First-principles data

| Formula | Case | Theory | Remark | Result |
|---|---|---|---|---|
| Co native oxide surface model: wurtzite CoO(0001), 5.7 OH/nm², all bridging | reaction O-H* + Ru(cymene)(chd) → O-Ru(cymene)(chd·H)* (Ru(cymene)(chd) = (1,3-cyclohexadiene)(p-cymene)ruthenium), 1.40 nm² cell | HSE06-D3(BJ)//r2SCAN+rVV10 | not checked against measurements | ΔE_rxn (separated reactants → adsorbed products) -0.54 eV |
| clean Cu(111) | reaction Ru(tmm)(CO)3 → Ru(tmm)(CO)2* + CO* (Ru(tmm)(CO)3 = tricarbonyl(trimethylenemethane)ruthenium) at a full inhibitor layer of p-toluidine (bound by toluidine → C7H8N* + ½ H2; 4.0 per nm²), 1.48 nm² cell | r2SCAN+rVV10 | not checked against measurements; a surface atom is drawn up, over an unknown barrier; an unconfirmed saddle; the inhibitors move aside, over an unknown barrier | energy of the transition state with respect to the separated reactants 1.68 eV; reaction barrier from the adsorbed state 2.11 eV; inhibitor-induced shift in transition-state energy (inhibited minus uninhibited surface, each at its best site) 2.30 eV |
| bare Ru(0001) | reaction C11H19O2* + H2 → Hthd + H* at a full inhibitor layer of 2,2,6,6-tetramethyl-3,5-heptanedione (enol) (bound by Hthd → C11H19O2* + ½ H2; 1.9 per nm²), 1.57 nm² cell, gas at 10 Pa | transition-state theory on optB88-vdW//r2SCAN+rVV10 | r2SCAN+rVV10 missed its lab check on layers' densities and losses | E_A (Arrhenius) for volatile product desorption at 250 °C 1.39 eV; 250 °C desorption rate constant of the gaseous product, as log10(k/s⁻¹) 8.4 |
| amorphous Si3N4 with 4.3 NH2 and 4.3 NH per nm² | reaction N-H* + Hf(NMe2)4 → N-Hf(NMe2)3* + HNMe2 (Hf(NMe2)4 = tetrakis(dimethylamido)hafnium) at a full inhibitor layer of 1,2-ethanedithiol (bound by ethanedithiol + NH2* → C2H5S2* + NH3; 3.4 per nm²), less one molecule per cell,, 1.16 nm² cell, gas at 10 Pa | transition-state theory on HSE06-D3(BJ)//r2SCAN+rVV10 | not checked against measurements; its edge-sharing tetrahedra may be unusually reactive; one patch of a glass that a learned potential made; the reference layer relaxed to a lower form; the slab has a lower form; with estimated vibrations | log10 of the surface reaction rate constant relative to the adsorbed state, k in s⁻¹, T = 250 °C -10.3 |
| amorphous HfO₂ with 6.7 OH/nm² | reaction C8H11O3Si* + H2O → C8H12O3Si + OH* at a full inhibitor layer of trimethoxy(phenyl)silane (bound by SiPh(OMe)3 + H* → SiC8H11O2* + CH4O; 2.5 per nm²), 1.19 nm² cell, gas at 10 Pa | transition-state theory on rev-vdW-DF2//r2SCAN+rVV10 | r2SCAN+rVV10 missed its lab check on layers' densities and losses; a higher saddle may lie on the way; an unconfirmed saddle; one patch of a glass that a learned potential made; with estimated vibrations | Arrhenius activation energy of the surface reaction starting from the adsorbed state at 250 °C 1.02 eV; log10 of the surface reaction rate constant relative to the adsorbed state, k in s⁻¹, T = 250 °C 5.4; decadic logarithm of the reaction probability per incident molecule at 250 °C -8.6 |
| bare NiSi(010) slab cut from the Pnma cell with b as its shortest edge | reaction MoO2Cl2 → MoOCl2* + O* at a full inhibitor layer of aniline (bound by aniline → C6H6N* + H*; 2.7 per nm²), less one molecule per cell,, 1.13 nm² cell | r2SCAN+rVV10 | the slab has a lower form | d(Mo–O) of the reacting pair at the TS 2.33 Å; d(O–Si) of the reacting pair at the TS 1.71 Å |
| bare cubic TaN(100), distorted versus amorphous SiO2 with 4.1 OH per nm² | initial uptake of dicarbonyl(cyclopentadienyl)(ethyl)ruthenium with no inhibitor, precursor at 10 Pa | transition-state theory on r2SCAN+rVV10 (no better than guessing on published processes) | this method missed its lab check on sticking probabilities; first steps on ideal surfaces, not a film's selectivity; one patch of a glass that a learned potential made; the slab has a lower form; this approach missed its lab check on selectivity; uptake on SiO2 is rough; uptake on TaN(100) may be too high | log₁₀(r(TaN(100))/r(SiO₂)), T = 150 °C 6.3; log₁₀(r(TaN(100))/r(SiO₂)), T = 250 °C 6.1; log₁₀(r(TaN(100))/r(SiO₂)), T = 350 °C 5.9 |
| amorphous SiO₂ with 4.1 OH/nm² | reaction O-[C10H23Si]* + Ru(EtCp)2 → O-Ru(EtCp)* + [C10H23Si]EtCp (Ru(EtCp)2 = bis(ethylcyclopentadienyl)ruthenium) at a full inhibitor layer of (dimethylamino)dimethyl(octyl)silane (bound by SiMe2(nOct)(NMe2) + H* → SiC10H23* + C2H7N; 2.8 per nm²), 1.45 nm² cell, gas at 10 Pa | transition-state theory on rev-vdW-DF2//r2SCAN+rVV10 | not checked against measurements; a structure isn't fully relaxed; from a constrained structure, not a true saddle; one patch of a glass that a learned potential made; the slab has a lower form; with estimated vibrations | Arrhenius activation energy of the surface reaction starting from the adsorbed state at 250 °C 5.62 eV; log10 of the surface reaction rate constant relative to the adsorbed state, k in s⁻¹, T = 250 °C -43.0; decadic logarithm of the reaction probability per incident molecule at 250 °C -52.3 |
| pristine NiAl(110) | MoO2Cl2 adsorbed on a full inhibitor layer of aniline (bound by aniline → C6H6N* + ½ H2; 4.3 per nm²), less one molecule per cell,, 0.92 nm² cell | transition-state theory on rev-vdW-DF2//r2SCAN+rVV10 | not checked against measurements; with estimated vibrations | Arrhenius desorption activation energy of the intact molecule at 400 °C 1.86 eV; log10 of the rate constant for non-dissociative desorption in s⁻¹ at 250 °C 0.4; log10 of the rate constant for non-dissociative desorption in s⁻¹ at 400 °C 4.5; log10 of the rate constant for non-dissociative desorption in s⁻¹ at 550 °C 7.0 |
| Si(100)-(2×1), with one Cl on each dimer atom | reaction Ru(PhEt)(Et-chd) → Ru(PhEt)* + Et-chd (Ru(PhEt)(Et-chd) = (1-ethyl-1,4-cyclohexadiene)(ethylbenzene)ruthenium), 1.18 nm² cell, gas at 10 Pa | transition-state theory on optB88-vdW//r2SCAN+rVV10 | r2SCAN+rVV10 missed its lab check on sticking probabilities; a lower path may exist; a spin crossing wasn't calculated; an electron probably moves on adsorption; crowded by its periodic images | Arrhenius activation energy of the surface reaction starting from the adsorbed state at 250 °C 1.99 eV; log10 of the surface reaction rate constant relative to the adsorbed state, k in s⁻¹, T = 250 °C -5.3 |
| AlN(0001), with NH2 on three in four of the top Al atoms and NH3 on the rest, carrying the product of N-H* + Ru(EtCp)(dmpd) → N-Ru(EtCp)* + Hdmpd | reaction Ru(EtCp)* + H2 → RuH* + EtCpH, 1.00 nm² cell | r2SCAN+rVV10 | not checked against measurements; a structure isn't fully relaxed; the polar slab has an unscreened field; the precursor's own reaction is doubtful | E(separated products) − E(separated reactants) 3.13 eV; reaction energy for desorption of the gaseous product 2.27 eV |
| bare TiN(100) | Mo(CO)6 adsorbed on a full inhibitor layer of trichloro(propyl)silane (bound by Si(nPr)Cl3 → SiC3H7Cl2* + Cl*; 1.7 per nm²), less one molecule per cell,, 1.78 nm² cell | rev-vdW-DF2//r2SCAN+rVV10 | not checked against measurements; its electronic state is in doubt | molecular adsorption energy, E(surface + molecule) − E(surface) − E(molecule) -1.00 eV |
| clean Mo(110) | reaction MoO2Cl2 → MoOCl2* + O* at a full inhibitor layer of (dimethylamino)dimethyl(octyl)silane (bound by SiMe2(nOct)(NMe2) → SiC12H28N* + ½ H2; 2.6 per nm²), 1.54 nm² cell | optB88-vdW//r2SCAN+rVV10 | not checked against measurements; the top may be a constrained point on the way into the layer | energy of the transition state with respect to the separated reactants -0.61 eV; inhibitor-induced shift in transition-state energy (inhibited minus uninhibited surface, each at its best site) 4.02 eV |
| clean c-TaN(100), distorted | reaction Hf(NMe2)4 → C8H23HfN4* + H* (by C-H scission, on the surface's metal atoms; Hf(NMe2)4 = tetrakis(dimethylamido)hafnium) at a full inhibitor layer of bis(dimethylamino)dimethylsilane (bound by SiMe2(NMe2)2 → SiC4H12N* + C2H6N*; 1.3 per nm²), less one molecule per cell,, 1.54 nm² cell, gas at 10 Pa | transition-state theory on rev-vdW-DF2//r2SCAN+rVV10 | not checked against measurements; its electronic state is in doubt; the ideal slab's distortion is peculiar to this cell; with estimated vibrations | lg(r_net / s⁻¹) per site, competing pathways excluded, T = 150 °C 4.1; lg(r_net / s⁻¹) per site, competing pathways excluded, T = 250 °C 4.1; lg(r_net / s⁻¹) per site, competing pathways excluded, T = 350 °C 4.0 |
| clean W(110) | reaction Hf(NMe2)4 → Hf(NMe2)3* + NMe2* (Hf(NMe2)4 = tetrakis(dimethylamido)hafnium) at a full inhibitor layer of octylphosphonic acid (bound by OctPO3H2 → PC8H18O3* + ½ H2; 5.4 per nm²), less one molecule per cell,, 1.48 nm² cell, gas at 10 Pa | transition-state theory on r2SCAN+rVV10 | not checked against measurements; a surface atom is drawn up, over an unknown barrier; from a constrained structure, not a true saddle; the final products' energy is unknown; the inhibitors move aside, over an unknown barrier; the reference layer relaxed to a lower form; with estimated vibrations | lg(r_net / s⁻¹) per site, competing pathways excluded, T = 150 °C -120.0; lg(r_net / s⁻¹) per site, competing pathways excluded, T = 250 °C -98.4; lg(r_net / s⁻¹) per site, competing pathways excluded, T = 350 °C -83.8 |
| Al₂O₃ (amorphous, 7.2 surface F per nm²) | tricarbonyl(2,3-dimethylbutadiene)ruthenium adsorbed, 1.11 nm² cell, gas at 10 Pa | transition-state theory on r2SCAN+rVV10 | not checked against measurements; one patch of a glass that a learned potential made; the slab has a lower form | log10 of the equilibrium fractional coverage by the intact molecule at 250 °C, ignoring reactions -3.7 |